Calculated properties

alpha-Si3N4 in P31c, ε_biax = +0.5% in the (0001) plane by DFT-PBEsol => electron effective mass 0.71 m₀ [expt.: Si3N4 (amorphous): electron mass = 0.5 m_e (film, approximate value)]